Simulation summary

r²SCAN predicts that CuYBaSe3 [Cmcm, #63] has an ε_∞ of 6.76.
HSE06 predicts that GaSr6N5 [P63/mcm, #193] has a magnetic moment of 0.00 μB/atom.
HSE06 predicts that Ba24W7O42(SO6) [Fm-3m] has a magnetic moment of 0.00 μB/atom.
r²SCAN predicts that the (101) surface of Be8Sn7SiAs12P4 [P1] (remark: may be polar) has a γ_surf of 0.98 J m⁻².
r²SCAN gives ordered MnNiGe0.5Si0.5 [Pmn21, #31] a maximum on-site magnetic moment of 3.36 Bohr magnetons, a magnetisation μ_0M of 0.98 T, an absolute spin polarisation at the Fermi level of 32 % and a ferromagnetic stabilization energy relative to the lowest competing magnetic order of 40 meV per magnetic atom.
r²SCAN gives the (100) surface plane of thiogallate-type cadmium aluminum sulfide an ionization energy of 6.64 eV.
HSE06 predicts that Zn2TeS [Cm] has a calculated band gap E_g of 2.15 eV. Measurements on ZnS0.5Te0.5 (alloy) find a band gap of 2.36 eV.
HSE06 with spin-orbit coupling gives ordered In0.5Ga0.5As0.5P0.5 [R3m, #160] a decrease in the HSE06 bandgap on including SOC of 0.08 eV.
r²SCAN predicts that Sc2HfN3 [C2/m] has an area-averaged γ of the equilibrium crystal shape (ECS) of 1.527 J m⁻², a Wulff shape flatness of 1, an elongation of the Wulff shape of 1, a sphericity of the Wulff shape of 0.81 and a 5 nm particle formation energy of -2.004 eV per atom.
r²SCAN gives Sn3CuBa [Cmmm, #65] a ΔH_f of -0.39 eV per atom.
r²SCAN gives Nb5ZrBa3O12 [P4/nmm, #129] a mean atomic volume of 13.7 Å³/atom.
PBEsol gives the (0001) surface plane of Al2NbTi3C2 [P3m1, #156] a γ_surf of 2.13 J m⁻².